DFT results

AuBe5-type ZrNi5 (F-43m); PBE; a-axis lattice constant: 6.704 Å; ρ: 8.481 g/cm3; average distance from each atom to its closest neighbor: 2.494 Å; shortest Ni–X distance (X in the first shell): 2.351 Å; distance from Ni to its farthest first-shell neighbor: 2.903 Å; vs measured: a = 6.702 Å (C15b)
MoWSe3S, isolated sheet; PBEsol; a-axis lattice constant: 3.238 Å; lattice constant b: 5.606 Å; average distance from each atom to its closest neighbor: 2.458 Å; separation of the outermost nuclei along the surface normal: 3.389 Å
Al6PAs2Sb3 (No. 156), (0001) biaxial strain, ε = +0.75%; PBEsol; a-axis lattice constant: 4.194 Å; unit-cell edge length c: 20.36 Å; ρ: 3.789 g/cm3; average distance from each atom to its closest neighbor: 2.517 Å; shortest As–X distance (X in the first shell): 2.463 Å; distance from As to its farthest first-shell neighbor: 2.533 Å
Nd2CuO4 (neodymium cuprate) (No. 139), +0.75% uniaxial strain parallel to [001]; LDA; a-axis lattice constant: 3.851 Å; unit-cell edge length c: 11.69 Å; ρ: 7.973 g/cm3; average distance from each atom to its closest neighbor: 2.129 Å; shortest Cu–X distance (X in the first shell): 1.925 Å; distance from Cu to its farthest first-shell neighbor: 1.925 Å; vs measured: unstrained Nd2CuO4 (Nd2CuO4 type (T'), I4/mmm): a = 3.941, c = 12.163 Å; unstrained Nd2CuO4 (tetragonal, I4/mmm): density 7.3 g/cm³
SnCoCuAg (No. 216), pressure: 2.5 GPa; PBEsol; a-axis lattice constant: 6.134 Å; ρ: 10.04 g/cm3; average distance from each atom to its closest neighbor: 2.656 Å; shortest Ag–X distance (X in the first shell): 2.656 Å; distance from Ag to its farthest first-shell neighbor: 2.656 Å; volumetric change: -1.735 %
ordered MoSe1.5Te0.5 (No. 156), (0001) biaxial strain, ε = +1.6%; rev-vdW-DF2; a-axis lattice constant: 3.414 Å; unit-cell edge length c: 13.17 Å; ρ: 6.949 g/cm3; average distance from each atom to its closest neighbor: 2.587 Å; shortest Mo–X distance (X in the first shell): 2.553 Å; distance from Mo to its farthest first-shell neighbor: 2.721 Å
pyrite-type ruthenium disulfide, -4.5% uniaxial strain parallel to [111]; PBE; a-axis lattice constant: 5.613 Å; ρ: 6.218 g/cm3; average distance from each atom to its closest neighbor: 2.241 Å; shortest Ru–X distance (X in the first shell): 2.321 Å; distance from Ru to its farthest first-shell neighbor: 2.384 Å; average transverse strain: 1.331 %; vs measured: unstrained RuS2 (laurite, Pa-3): density 6.248 g/cm³ (X-ray density); unstrained RuS2 (pyrite, Pa-3): a = 5.607 Å
cubic PbTiO3 (Pm-3m); PBEsol; a-axis lattice constant: 3.918 Å; ρ: 8.367 g/cm3; average distance from each atom to its closest neighbor: 2.121 Å; vs measured: a = 3.964 Å (cubic perovskite, cubic phase); PbTiO3 (perovskite, P4mm): density 8.014 g/cm³ (from unit-cell volume)
Ta2NbN3 (Pmc21); PBE; a-axis lattice constant: 2.922 Å; lattice constant b: 9.063 Å; unit-cell edge length c: 5.235 Å; ρ: 11.90 g/cm3; average distance from each atom to its closest neighbor: 2.087 Å
WTaC2 (No. 166); PBE; a-axis lattice constant: 3.137 Å; unit-cell edge length c: 15.29 Å; ρ: 14.87 g/cm3; average distance from each atom to its closest neighbor: 2.209 Å
CrZrPb2O6 (No. 25); PBE+U; a-axis lattice constant: 5.655 Å; lattice constant b: 5.672 Å; unit-cell edge length c: 4.334 Å
AuTlTe2 (I-4m2), -2.25% biaxial strain in the (001) plane; PBEsol; a-axis lattice constant: 3.668 Å; unit-cell edge length c: 16.67 Å; ρ: 9.721 g/cm3; average distance from each atom to its closest neighbor: 2.864 Å; shortest Au–X distance (X in the first shell): 2.683 Å; distance from Au to its farthest first-shell neighbor: 2.683 Å